Fe5Ge3 [Im-3m, no. 229]
functional: GGA-PBEsol
theoretical density: 9.166 g/cm³
average nearest-neighbour interatomic distance: 2.445 Å
cell parameter a: 5.648 Å
average nearest-neighbor distance around Fe (CN = 8): 2.445 Å

ZrMnZn3Cu [R3m, no. 160]
functional: GGA-PBEsol
theoretical density: 7.941 g/cm³
average nearest-neighbour interatomic distance: 2.592 Å
cell parameter a: 4.957 Å
c: 11.96 Å
average nearest-neighbor distance around Zn (CN = 6): 2.471 Å
average nearest-neighbor distance around Cu (CN = 6): 2.454 Å